[HISS] C18H12N6NiS4 [P-1, triclinic], at 1 GPa: calculated bandgap energy = 2.4 eV
[HISS] Co6PtRh [P-6m2, hexagonal]: calculated bandgap energy = 0.0 eV
[HSE] ordered Ti0.75Hf0.25C [Cmmm, orthorhombic]: calculated bandgap energy = 0.0 eV
[WC] CSi7Sn8 [R3m, rhombohedral], at 2 GPa: calculated bandgap energy = 0.0 eV
[EV93] CoFeGa [P63/mmc, hexagonal]: calculated bandgap energy = 0.0 eV
[HSE] CuAsS [Pbcn]: calculated bandgap energy = 0.9 eV
[HSE06+D3(BJ)] HfPt2S6 [C2/m, monoclinic]: calculated bandgap energy = 1.6 eV
[HSE] O6ScY3 [R-3, rhombohedral], at 8 GPa: calculated bandgap energy = 6.5 eV